LaN₂PaTe in No. 107
functional: r2SCAN meta-GGA
zz component of the La electric-field-gradient tensor in its principal axis system: 2.65 ×10²¹ V/m²
asymmetry parameter of the electric field gradient at La: 0.00
La NQCC (absolute value): 13.2 MHz
position of the highest-frequency peak in the lanthanum NQR spectrum: 2.83 MHz
zz component of the Pa electric-field-gradient tensor in its principal axis system: 55.7 ×10²¹ V/m²
asymmetry parameter of the electric field gradient at Pa: 0.00